Al2O3/InP(001) stack (In-terminated substrate), P atom (bonded to 1 P at 2.16 Å and 3 In at 2.48 to 2.70 Å; bonded to the added P; 2.4 Å into the InP from the interface) at P on In's site (charge +2; 0.4 Å into the InP from the interface) in a stack by HSE06 (remark: one small model of the interface; includes a wider rearrangement of the stack; atoms move off their sites) -> intrinsic-atomic-orbital (IAO) charge of P (ground state) -0.28 e